{"formula": "Ca₂Ir₄ZnSi₃ (calcium iridium zinc silicide)", "sg": "P4̄m2, #115", "xc": "optB88-vdW", "remark": "doubtful: it includes the strain energy of another functional's geometry", "formation energy from the elements [eV/atom]": -0.8}
{"formula": "infinite-layer LaNiO₂", "xc": "mBEEF", "remark": "doubtful", "formation energy from the elements [eV/atom]": -2.5}
{"formula": "TaV₅C₄ (tantalum vanadium carbide)", "sg": "P4/m, #83", "xc": "HSE06", "formation energy from the elements [eV/atom]": -0.4}
{"formula": "GeSe", "sg": "Pmma", "xc": "PET-MAD-S 1.6 (machine-learned potential)", "remark": "doubtful: it includes the strain energy of another functional's geometry", "formation energy from the elements [eV/atom]": -0.2, "experiment": "GeSe (Pnma): formation enthalpy -0.261 eV/atom (298.15 K, fluorine combustion calorimetry)"}
{"formula": "Ti-W-Mn compound TiWMn₄", "sg": "P3̄m1, #164", "xc": "AM05", "remark": "doubtful: it includes the strain energy of another functional's geometry", "formation energy from the elements [eV/atom]": -0.2}
{"formula": "W-Co-Al compound WCo₃Al₂", "sg": "P4/mmm, #123", "xc": "LDA", "formation energy from the elements [eV/atom]": -0.5}
{"formula": "Ba₂NbMoO₆ (barium niobium molybdenum oxide)", "sg": "Fm3̄m, #225", "xc": "LDA", "remark": "not the ground state; doubtful: it includes the strain energy of another functional's geometry", "formation energy from the elements [eV/atom]": -3.1}
{"formula": "Li₂CdSiS₃Te", "sg": "Cm, #8", "xc": "r2SCAN", "formation energy from the elements [eV/atom]": -1.0}
{"formula": "Cu5Fe", "sg": "Cmmm", "xc": "PET-OMat-S (machine-learned potential)", "formation energy from the elements [eV/atom]": 0.1}
{"formula": "Ti₂Cu₄Ni₂B (titanium copper nickel boride)", "sg": "I4/mmm, #139", "xc": "r2SCAN", "formation energy from the elements [eV/atom]": 0.0}
{"formula": "In-Zn compound In₅Zn", "sg": "Pmma, #51", "xc": "r2SCAN", "formation energy from the elements [eV/atom]": 0.0}
{"formula": "Co-Ru-Al compound CoRuAl", "sg": "I4mm, #107", "xc": "BEEF-vdW", "formation energy from the elements [eV/atom]": -0.3}
{"formula": "Ba-Sr-Pd-Pt compound Ba₄Sr₆PdPt", "sg": "Pmmm, #47", "xc": "PBEsol", "formation energy from the elements [eV/atom]": -0.2}
{"formula": "Pt-Cu-Zn compound Pt₂CuZn", "sg": "I4/mmm, #139", "xc": "WC", "formation energy from the elements [eV/atom]": -0.4}
{"formula": "NaUN₄ (sodium uranium nitride)", "sg": "R3̄m, #166", "xc": "HSE06", "formation energy from the elements [eV/atom]": 0.8}
{"formula": "Ra₂SrAl₂As₄ (radium strontium aluminum arsenide)", "sg": "C2/m, #12", "xc": "HSE06", "remark": "doubtful: it includes the strain energy of another functional's geometry", "formation energy from the elements [eV/atom]": -1.0}
{"formula": "stillwellite-type calcium borophosphate", "xc": "LDA", "formation energy from the elements [eV/atom]": -3.1}
{"formula": "Mg-Pd-Hg compound Mg₄PdHg₂", "sg": "R3̄m, #166", "xc": "PBEsol", "formation energy from the elements [eV/atom]": -0.4}
{"formula": "Hf-Zr-Pt-Cu compound Hf₃Zr₃PtCu", "sg": "R3, #146", "xc": "r2SCAN", "formation energy from the elements [eV/atom]": -0.3}
{"formula": "BaVO₃ (barium vanadium oxide)", "sg": "Cmmm, #65", "xc": "r2SCAN", "formation energy from the elements [eV/atom]": -2.9}
{"formula": "BaSrCeFeO₆", "sg": "F4̄3m, #216", "xc": "PBEsol", "formation energy from the elements [eV/atom]": -2.6}
{"formula": "TaPt3Se8", "sg": "C2/m", "xc": "rMS-RPBEl", "remark": "doubtful: it includes the strain energy of another functional's geometry", "formation energy from the elements [eV/atom]": -0.3}
{"formula": "Ag₅FBr₄", "sg": "I4/mmm, #139", "xc": "WC", "formation energy from the elements [eV/atom]": -0.5}
{"formula": "In₂CN₂O₂", "sg": "P6₃/mmc, #194", "xc": "BLYP", "remark": "doubtful: it includes the strain energy of another functional's geometry", "formation energy from the elements [eV/atom]": -0.7}
{"formula": "NiIr2Si2", "sg": "P-3m1", "xc": "RPA@r2SCAN", "remark": "doubtful: it includes the strain energy of another functional's geometry", "formation energy from the elements [eV/atom]": -0.5}
{"formula": "InGaPSb", "sg": "R3m", "xc": "PET-OMat-S (machine-learned potential)", "formation energy from the elements [eV/atom]": -0.1}
{"formula": "Mo-Ni compound Mo₃Ni₅", "sg": "Pmm2, #25", "xc": "HSE06", "formation energy from the elements [eV/atom]": 0.2}
{"formula": "Ag-In-Sn compound Ag₈In₃Sn", "sg": "R3m, #160", "xc": "AM05", "remark": "doubtful: it includes the strain energy of another functional's geometry", "formation energy from the elements [eV/atom]": 0.0}
{"formula": "Au-Ni-Sn compound AuNi₂Sn₂", "sg": "Pmma, #51", "xc": "r2SCAN", "formation energy from the elements [eV/atom]": -0.2}
{"formula": "Sn3SSeTe", "sg": "Cm", "xc": "PBEsol", "formation energy from the elements [eV/atom]": -0.4}
{"formula": "TaCoGe", "sg": "P4222", "xc": "LDA", "remark": "doubtful: it includes the strain energy of another functional's geometry", "formation energy from the elements [eV/atom]": -0.2}
{"formula": "Ag-Cu-Sn compound Ag₂Cu₇Sn₃", "sg": "P3m1, #156", "xc": "TM", "remark": "doubtful: it includes the strain energy of another functional's geometry", "formation energy from the elements [eV/atom]": 0.0}